Calculated properties

* rhombohedral cadmium metastannate, (0001) facet, film thickness 10.0 Å: PBE CBM depth below vacuum 4.7 eV
* stishovite (silica), (1 0 0) facet, film thickness 12.7 Å: PBE+D3 (remark: doubtful: it includes the strain energy of another functional's geometry) E_surf 1.3 J/m2; vs lab value: SiO2 (phase not stated): mean surface energy = 0.287 J/m²
* ScAlO₃ (scandium aluminate) [No. 12], (0 0 1) facet, film thickness 6.4 Å: PBE nearest-neighbor distance averaged over all atoms 1.934 Å, extent of the slab's atomic coordinates along the surface normal 4.198 Å, minimum atomic pair distance r_min 1.821 Å
* Ti₄NbN₅ [No. 12], neutral N vacancy defect (Vac_{N}) (next to 1 Nb and 5 Ti), 30-atom supercell: PBEsol density of states N(E) averaged over approximately EF ± 0.4 eV 0.427 states/eV per atom
* NiAsP [No. 29], (0 1 0) facet, film thickness 5.6 Å: LDA (remark: doubtful) density of states N(E) averaged over approximately EF ± 0.2 eV 0.166 states/eV per atom
* Mg3CdZn2O6 [P3m1], neutral H interstitial, 36-atom cell: PBE (remark: doubtful) total spin magnetic moment of the cell 0.113 μ_B, max. atomic spin moment ms 0.010 μ_B
* Zn₂SeTe [No. 160], (112̄0) facet, film thickness 6.2 Å: PBEsol VBM depth below vacuum 5.4 eV
* BiSbSeTe₂ [No. 160], ultrathin sheet, 3-layer: PBE+D3(BJ) effective mass of electrons 0.08 m₀